First-principles data

[HSE06] K2CdZr(C2O4)4·8H2O (I-4, no. 82): calculated E_g = 4.7 eV
[r²SCAN] La12Ni6Zn (Im-3, no. 204): ΔE_f = -0.2 eV atom⁻¹
[r²SCAN] Th2Au3Zn (Imm2, no. 44): ΔE_f = -0.7 eV atom⁻¹
[r²SCAN] Ba3Co2Sn7 (Cmmm): cell volume per atom = 28 Å3/atom
[r²SCAN] YNi4B (P6/mmm): average Bader volume per Y atom = 13.9 Å³, average Bader volume per Ni atom = 12.8 Å³, average Bader volume per B atom = 7.8 Å³
[r²SCAN] ScZrGa6 (P4/mmm, no. 123): unscreened plasma frequency = 5.75 eV, r.m.s. Fermi speed = 8.52 ×10⁵ m/s, λ × ρ_0 = 13.6 ×10⁻¹⁶ Ω m², ω_p,min = 5.59 eV, largest principal plasma frequency = 6.06 eV, product of resistivity and electron mean free path along the most favourable axis = 12.2 ×10⁻¹⁶ Ω m²
[r2SCAN+rVV10] Sb2Se3 (P21/c, no. 14): effective mass of electrons = 0.50 mₑ [lab value: Sb2Se3 (Pnma): electron mass 2.2 m_e]
[r²SCAN] Cu3Si (I4/mmm): real part of the dielectric function at 633 nm = -13, imaginary relative permittivity (2nk) at 633 nm = 14
[r²SCAN] BaRh2BiSb (P21/m, no. 11): DOS at the Fermi level (SOC included) = 0.60 per eV per atom
[r2SCAN+rVV10] MgInTe2 (R-3m, no. 166): calculated band-gap energy (incl. SOC) = 0.00 eV
[r2SCAN+rVV10] RbNaPb2I6 (R3, no. 146): ΔE_f = -1.0 eV atom⁻¹
[r²SCAN] Ti3S (I-4, no. 82): unscreened plasma frequency = 1.64 eV, r.m.s. Fermi speed = 1.35 ×10⁵ m/s, λ × ρ_0 = 27.2 ×10⁻¹⁶ Ω m², ω_p,min = 1.41 eV, largest principal plasma frequency = 1.74 eV, product of resistivity and electron mean free path along the most favourable axis = 24.6 ×10⁻¹⁶ Ω m²